Calculated properties

At the r2SCAN on HSE06 geometries level, Cl on C's site next to vanadium (V, which isn't a vacancy) on Si's site in 4H-SiC in P63mc (4H polytype, charge +2, spin 1, on the quasi-cubic site of C and the quasi-cubic site of Si, about C3v symmetry, nucleus: Si with 4 C at 1.84 to 1.91 Å, 3.17 Å from the atom with the most spin, mean of 6 alike) (remark: the isotropic part lacks core polarization) shows an isotropic HFCC of ²⁹Si of -6.37 MHz and an anisotropic ²⁹Si hyperfine constant b (A∥ = a + 2b) of -0.50 MHz.
According to PBEsol on HSE06 geometries, Ag at a substitutional site ($\mathrm{Ag_{Si}}$) in c-elemental silicon (charge +1, spin 1, about Cs symmetry, nucleus: Si with 3 Si at 2.33 to 2.35 Å and 1 Ag at 2.49 Å, with the most spin) (remark: the ground state is unsure; the isotropic part lacks core polarization) has an isotropic HFCC of ²⁹Si of -39.5 MHz and an anisotropic ²⁹Si hyperfine constant b (A∥ = a + 2b) of -14.9 MHz.
According to HSE06, substitutional Sc on the Si site ($\mathrm{Sc_{Si}}$) in β-trisilicon tetranitride (charge 0, spin 1/2, about Cs symmetry, nucleus: Si with 4 N at 1.73 to 1.75 Å, 3.33 Å from the atom with the most spin, mean of 4 alike) (remark: the isotropic part lacks core polarization) has an isotropic HFCC of ²⁹Si of 4.75 MHz and an anisotropic ²⁹Si hyperfine constant b (A∥ = a + 2b) of -0.50 MHz.
At the DD-PBE0 on HSE06 geometries level, the Mg-S pair ($\mathrm{Mg_{Si}}$–$\mathrm{S_{O}}$) in alpha-quartz silicon dioxide (charge -1, spin 1/2, about C1 symmetry, nucleus: Si with 3 O at 1.61 Å and 1 S at 2.08 Å, 2.08 Å from the atom with the most spin) (remark: the isotropic part lacks core polarization) shows an isotropic HFCC of ²⁹Si of 27.9 MHz and an anisotropic ²⁹Si hyperfine constant b (A∥ = a + 2b) of -1.31 MHz.